DFT results

gaseous AlH3(SMe2), name: (dimethyl sulfide)trihydridoaluminium; binary-encounter-Bethe (BEB) theory on Hartree-Fock orbitals with an ωB97M-V threshold (remark: not checked against measurements); total electron-impact ionization cross section at 10 eV: 0.00754 Å²; total electron-impact ionization cross section at 12 eV: 0.985 Å²; total electron-impact ionization cross section at 15 eV: 2.71 Å²; total electron-impact ionization cross section at 20 eV: 5.97 Å²; total electron-impact ionization cross section at 30 eV: 10.3 Å²; total electron-impact ionization cross section at 50 eV: 13.4 Å²
a-WO3 surface (4.1 OH nm⁻²) representing the native oxide of tungsten, reaction [C4H12NSi]H* + MoO2Cl2 → [C4H12NSi]MoO2Cl* + HCl at a full inhibitor layer of bis(dimethylamino)dimethylsilane (bound by SiMe2(NMe2)2 + 2 H* → SiC4H13N* + C2H7N; 2.0 per nm²), 1.46 nm² periodic slab, gas held at 10 Pa; transition-state theory on r²SCAN+rVV10 (remark: not checked against measurements; a product has no bond to the surface, and might desorb; one patch of a glass that a learned potential made; other bonds change too; the reference layer relaxed to a lower form; with estimated vibrations); EA (Arrhenius) for volatile product desorption at 400 °C: 0.37 eV; log10 of the pre-exponential factor for product desorption in s⁻¹ at 400 °C: 15.5; log10 of the rate coefficient for desorption of the gaseous product in s⁻¹ at 400 °C: 12.7
formation of O* and Si* from SiO* on a CoSi(100) slab whose termination exposes both Co and Si atoms; r²SCAN+rVV10//rev-vdW-DF2 (remark: not checked against measurements; the slab's lower magnetic state isn't used); reaction energy for separately adsorbed reactants and products: 0.56 eV
F at the Σ3 (111)[1-10] symmetric tilt grain boundary in fcc Rh, most stable interstitial site, one solute atom per 0.75 nm²; r2SCAN meta-GGA (remark: this method missed its lab check); impurity segregation energy with respect to the substitutional position in bulk Rh (negative = attractive): 1.31 eV